{"compound": "Li2ClBr", "space_group": "R-3m", "method": "GGA-PBE", "lowest optical phonon at the zone centre (negative if imaginary) [cm⁻¹]": 80.24, "mean electronic relative permittivity": 3.198, "long-wavelength refractive index (mean over directions)": 1.788, "birefringence (extraordinary less ordinary index)": -0.009}
{"compound": "ordered Si0.25Ge0.75", "space_group": "P3m1, no. 156", "system": "(0001)-plane biaxial strain: +1.5%", "method": "r²SCAN", "energy relative to the unstrained cell [meV/atom]": 5.955, "mean in-plane stress, positive in tension [GPa]": 2.801}